Simulation summary

Task: estimate the r²SCAN result for cubic HfMoZn4 intermetallic (F-43m).
Answer: heat of formation -0.20 eV/atom

Task: estimate the r2SCAN+rVV10 result for Li2HgSI2 (Cmc21).
Answer: heat of formation -0.99 eV/atom

Task: estimate the r2SCAN+rVV10 result for cubic MnCr2Te4 (manganese chromium telluride) (Fd-3m).
Answer: heat of formation -0.49 eV/atom

Task: estimate the r2SCAN+rVV10 result for Ba5La3Te8 (R-3m).
Answer: heat of formation -1.98 eV/atom

Task: estimate the r2SCAN+rVV10 result for orthorhombic K2MnAuS4 (potassium manganese gold sulfide) (Fddd).
Answer: heat of formation -0.77 eV/atom

Q: What does r2SCAN+rVV10 give for Pu3TeCl7 (P3m1)?
A: The heat of formation is -2.21 eV/atom.

Task: estimate the r²SCAN result for monoclinic Hf2Ta2C3 (hafnium tantalum carbide) (C2/m).
Answer: heat of formation -0.86 eV/atom

Q: What does r2SCAN+rVV10 give for C2H3KN8O2 (P-1)?
A: The heat of formation is -0.21 eV/atom.

Task: estimate the r²SCAN result for orthorhombic K2Ni3Se4 (potassium nickel selenide) (Fddd).
Answer: heat of formation -0.75 eV/atom

Q: What does r2SCAN+rVV10 give for monoclinic K2Y2NpS6 (potassium yttrium neptunium sulfide) (C2/m)?
A: The heat of formation is -2.09 eV/atom.

Task: estimate the r²SCAN result for HfTi3P2 (I4mm).
Answer: heat of formation -1.16 eV/atom

Task: estimate the r²SCAN result for CoPdZn2 (P4/mmm).
Answer: heat of formation -0.26 eV/atom

Q: What does r²SCAN give for monoclinic HfZrCo2Sb2 (hafnium zirconium cobalt antimonide) (Pm)?
A: The heat of formation is -0.73 eV/atom.

Q: What does r²SCAN give for MoFeCoNi (I-4m2)?
A: The heat of formation is 0.08 eV/atom.

Task: estimate the r²SCAN result for orthorhombic Cr2FeB2 (chromium iron boride) (Immm).
Answer: heat of formation -0.24 eV/atom

Q: What does r²SCAN give for orthorhombic Sc3CuAl intermetallic (Cmcm)?
A: The heat of formation is -0.26 eV/atom.

Q: What does r2SCAN+U give for Cs2AgNpI6 (P-3m1)?
A: The heat of formation is -1.39 eV/atom.

Task: estimate the r²SCAN result for CrNiSb2 (P-3m1).
Answer: heat of formation -0.16 eV/atom

Task: estimate the r²SCAN result for monoclinic NSb2Zr6 (C2/m).
Answer: heat of formation -0.91 eV/atom

Task: estimate the r2SCAN+U result for rhombohedral Li4Cu3MnO8 (lithium copper manganese oxide) (R-3m).
Answer: heat of formation -1.56 eV/atom

Q: What does r²SCAN give for MgPtCuIn (F-43m)?
A: The heat of formation is -0.46 eV/atom.

Task: estimate the r²SCAN result for rhombohedral Ca2Zn16Al intermetallic (R3m).
Answer: heat of formation -0.21 eV/atom

Task: estimate the r²SCAN result for hexagonal Na9Sn4 intermetallic (P63/mmc).
Answer: heat of formation -0.25 eV/atom

Q: What does r²SCAN give for triclinic KSnO2 (potassium tin oxide) (P-1)?
A: The heat of formation is -1.71 eV/atom.